Calculated properties

crystal & symmetry & system & functional & remark & result \\
\hline
the aqueous equilibrium [Cu(C6H4O2)(H2O)2] ⇌ [Cu(C6H4O2)(OH)(H2O)]⁻ + H⁺ & - & ligand, in any protonation state: catecholate & PBE0-D3(BJ)/SMD//B3LYP-D4 with 12 explicit outer waters & the same calculation in ωB97M-V/SMD missed its lab check; the method's mean absolute error on like measurements is 2.2 log units; a ligand is largely a radical, so the oxidation state is only formal & acid ionization constant (pK_a) at 25 °C 1.9 \\
amorphous InGaZnO4 (cooled at 270 K/ps) & - & O atom (bonded to 3 In and 1 Zn; 3.04 Å from the defect) at an O vacancy holding two H (charge 0; as two H on metals; the missing O was bonded to 2 In, 1 Ga and 1 Zn; nearest metals Ga at 1.8 Å, In at 2.2 Å, In at 2.3 Å, Zn at 2.3 Å and In at 3.6 Å) & HSE06 on r²SCAN geometries & such values missed their lab check; a learned potential made the glass & ¹⁷O NMR quadrupolar coupling parameter C_Q 3.71 MHz \\
H adatom on Ru(10-15) precovered with 11.8 O atoms per nm² & - & 1.35 nm² cell & rev-vdW-DF2 & the search may have missed a lower arrangement of the layer & shortest adsorbate-to-substrate H–Ru bond distance 1.79 Å \\
bare GaN(10-10) slab & - & etch step (*Cl)2(*N)GaCl → the surface without it + GaCl3(g) (GaCl3 leaving; once the site has reacted with 3 Cl2), 0.99 nm² cell & RPBE//r²SCAN+rVV10 & not checked against measurements; it's only for a move to another site & reaction energy (to the adsorbed products, before desorption) -1.03 eV \\
cubic silicon & Fd-3m & in hydrostatic tension & r2SCAN & - & interatomic distance of the Si-Si neighbours stretched most by the load at an average linear strain of 10% 2.591 Å; interatomic distance of the Si-Si neighbours stretched most by the load at an average linear strain of 12% 2.638 Å; interatomic distance of the Si-Si neighbours stretched most by the load at an average linear strain of 14% 2.685 Å; interatomic distance of the Si-Si neighbours stretched most by the load at an average linear strain of 16% 2.732 Å; interatomic distance of the Si-Si neighbours stretched most by the load at an average linear strain of 18% 2.780 Å \\
clean (-111) facet of m-HfO$_2$ & - & band of the umbrella of CH3 bonded to Si (3 modes per cell) at the reacting site after the step SiMe3(NMe2) → SiMe3* + NMe2*, 1.3 nm² cell & rev-vdW-DF2 & not checked against measurements; the product may have lower forms & infrared intensity per cell for polarization perpendicular to the surface 13 km/mol \\
α-cristobalite SiO2(101) with 4.9 single silanols per nm² & - & Cl atom (in Cl3HTa; bonded to Ta; Cl-Ta 2.25 Å) of the adsorbed product of the step O-TaCl4* + SiH4 → O-TaHCl3* + SiH3Cl (earlier: TaCl5 binds at O-H and loses Cl as HCl), coverage 0.61 per nm² & HSE06 ΔSCF on r²SCAN+rVV10 geometries & not checked against measurements; the product may have lower forms & Cl 2p3/2 binding energy shift relative to the average over inequivalent Cl atoms bonded to Ta in gas-phase TaCl$_5$ -0.28 eV \\
amorphous Ta$_2$O$_5$ surface bearing 4.7 OH groups per nm² & - & reaction SiMe3(NMe2) → SiMe3* + NMe2* (SiMe3(NMe2) = (dimethylamino)trimethylsilane), 1.27 nm² cell & r²SCAN+rVV10 & this method missed its lab check on barriers; one patch of a glass that a learned potential made; the slab has a lower form & activation energy from the adsorbed state 0.83 eV; apparent barrier (transition state vs. separated reactants) -0.51 eV \\
normal spinel magnesium aluminum oxide & - & Fe-for-Al substitution (Fe$_{\mathrm{Al}}$) & r2SCAN & - & nearest-neighbor Fe-O distance (charge state +1) 1.90 Å; off-center displacement of Fe (charge state +1) 0.00 Å; nearest-neighbor Fe-O distance (charge state -1) 2.08 Å; off-center displacement of Fe (charge state -1) 0.00 Å \\
β-silicon nitride & - & Ir interstitial defect (Ir$_{\mathrm{i}}$), in its lowest form at each charge & r2SCAN & the supercell may bias an open shell's anisotropy; not checked against measurements & lowest diagonal component of the elastic dipole tensor in its principal axes, for charge state +1 and a Fermi level at the valence band edge (positive if it swells the crystal) 5.0 eV; second-largest principal value of the elastic dipole tensor P$_{ij}$ at q = +1 with the Fermi level at the valence band edge (positive sign for expansion) 5.0 eV; highest elastic dipole principal value for the defect with charge +1, Fermi level at the top of the valence band (expansion positive) 6.6 eV \\
3-layer GaSe with AbbA BccB CaaC stacking & - & sites lettered from the bottom, anions in capitals & HSE06 on r²SCAN+rVV10 geometries & not checked against measurements & contribution of layer 2 from the bottom to the conduction band minimum 41 %; contribution of layer 3 from the bottom to the conduction band minimum 28 % \\
aluminum nitride & - & Fe interstitial defect (Fe$_{\mathrm{i}}$), charge +2, no free-carrier scattering, 1e20 defects/cm³, averaged over directions & r²SCAN + T-matrix and Boltzmann transport & this method missed its lab check on dopants that give free carriers; the defect's scattering is probably a little low & lattice thermal conductivity κ$_L$ at 300 K for a boundary mean free path of 20 nm 27.8 W/m·K; lattice thermal conductivity κ$_L$ at 300 K for a boundary mean free path of 100 nm 58.6 W/m·K; lattice thermal conductivity κ$_L$ at 300 K for a boundary mean free path of 1000 nm 105 W/m·K \\
reaction LaCl$_3$(PH$_3$)(g) → LaCl$_3$(g) + PH$_3$(g) & - & - & r²SCAN-D4//ωB97X-D3(BJ) & not checked against measurements & ΔE$_{diss}$(0 K) 0.65 eV \\
self-trapped holes (a peroxide at charge +2) in amorphous In-Zn oxide (In:Zn = 2:1) & - & on atoms within a few Å of an O site at the top of the valence band, originally bonded to Zn at 1.98 Å, Zn at 1.98 Å, In at 2.09 Å, In at 2.21 Å & HISS & a learned potential made the glass; not checked against measurements, and a related check on crystals missed; one site in one model & (+2/0) thermodynamic transition level below the conduction band edge 1.70 eV; (+2/0) thermodynamic transition level above the valence band edge 0.99 eV \\
PF* → F* + P* on Al/Co-terminated CoAl(110) & - & - & optB88-vdW//rev-vdW-DF2 & the same calculation in rev-vdW-DF2 missed its lab check; the saddle is mainly another motion than the bond's breaking & transition-state energy relative to the adsorbed reactant 0.12 eV \\
gaseous CClI3 & - & name: chlorotriiodomethane & ωB97X-D3(BJ) & - & net atomic charge of carbon in the Hirshfeld scheme -0.09 e; net atomic charge of chlorine in the Hirshfeld scheme -0.01 e; q$_{Hirshfeld}$ per I atom 0.04 e \\
Ta on Mo's site in free-standing monolayer 2H-MoS2 & - & - & r²SCAN+rVV10 & - & stable defect charge q (E$_F$ = midgap) -1 e \\
reaction HCl* + O* → OH* + Cl* on Al-terminated θ-CuAl2(001) precovered with 13.7 O per nm² & - & 1.46 nm² cell & r²SCAN+rVV10//rev-vdW-DF2 & the same calculation in rev-vdW-DF2 missed its lab check on clean surfaces' barriers; the surface itself rearranges; the layer rearranges into a lower form than its reference; the layer has a lower arrangement that the search missed; the layer rearranges into a higher form than its reference, and a lower one may exist; may include a further rebuilding of the surface; the path may rise further; only an estimate, as no saddle converged & transition-state energy relative to the separately adsorbed products 2.41 eV \\
the gas-phase dissociative ionization e⁻ + MoMe(CO) → MoMe + CO⁺ + 2 e⁻ & - & - & CCSD(T)//ωB97X-D3(BJ) & not checked against measurements & thermochemical reaction threshold ΔE(0 K) 14.92 eV \\
clean (110) facet of W & - & inhibitor layer of methanethiol (bound by MeSH → CH3S* + ½ H2), 1.48 nm² cell & r²SCAN+rVV10 & this method missed its lab check on layers' densities and losses; its electronic state is in doubt & ΔE per molecule added, θ = 4.7 → 6.1 nm⁻² -1.93 eV; ΔE per molecule added, θ = 6.1 → 6.7 nm⁻² -1.30 eV; ΔE per molecule added, θ = 6.7 → 7.4 nm⁻² -1.37 eV; ΔE per molecule added, θ = 7.4 → 8.1 nm⁻² -0.76 eV; ΔE per molecule added, θ = 8.1 → 8.8 nm⁻² -0.11 eV \\
cleavage of the SnF(NH$_2$)–F bond in gas-phase SnF$_2$(NH$_2$) & - & - & r²SCAN-D4//ωB97X-D3(BJ) & not checked against measurements & ΔE$_{diss}$(0 K) 3.14 eV \\
4H-silicon carbide & P6$_3$mc & Sc–H defect pair (Sc$_{\mathrm{Si}}$–H$_{\mathrm{i}}$), 4H polytype, charge 0, Cs symmetry, local vibrational mode: the 2nd highest of 4, a bend or wag of H across its bond to C & PBEsol at r²SCAN's lattice & - & ν$_{harm}$ 997 cm^-1 \\
MgO:Be (rock salt, 1 Be_Mg in 16 f.u.) & - & (001) film clamped to the lattice of VN, space group Cm, pseudocubic axes a ≤ b, single domain at 0 K and fixed strain & PBEsol & the same calculation in r2SCAN+rVV10 missed its lab check; r2SCAN+rVV10 misses the rise in permittivity seen in real (Be,Mg)O films & lowest principal static dielectric constant 10.1; second-largest principal static dielectric constant 11.4; largest principal static dielectric constant 14.8 \\
gas-phase DEA reaction SOCl$_2$ + e⁻ → SOCl + Cl⁻ & - & - & CCSD(T)//ωB97X-D3(BJ) & not checked against measurements & thermochemical reaction threshold ΔE(0 K) -1.39 eV \\